Hg₃Li [P6₃/mmc] by r2SCAN => phonon-limited resistivity at 300 K 29.5 μΩ cm
Pt₄Si [P4/nmm] by r²SCAN, from the Fermi surface => mean plasma frequency 5.37 eV